At the r²SCAN on HSE06 geometries level, V_C–P_Si in 4H-SiC (4H polytype, charge +2, spin 1/2, on the quasi-cubic site of C and the quasi-cubic site of Si, about C3v symmetry, nucleus: C with 1 P at 1.81 Å and 3 Si at 1.91 to 1.93 Å, 1.81 Å from the atom with the most spin, mean of 3 alike) (remark: in a test radical the isotropic part was over 25% off the all-electron value) shows a ¹³C Fermi contact term a of 25.2 MHz and an anisotropic ¹³C HFC A_aniso (A∥ = A_iso + 2A_aniso) of 5.31 MHz.
At the DD-PBE0 on HSE06 geometries level, Cl on C's site in C (space group Fd-3m) (charge -1, spin 1, about C2v symmetry, nucleus: C with 4 C at 1.53 to 1.55 Å, 2.33 Å from the atom with the most spin, mean of 2 alike) shows a ¹³C Fermi contact term a of 9.31 MHz, an anisotropic ¹³C HFC A_aniso (A∥ = A_iso + 2A_aniso) of 0.80 MHz and a spin density integrated over the atom's Voronoi cell of 0.017 electrons.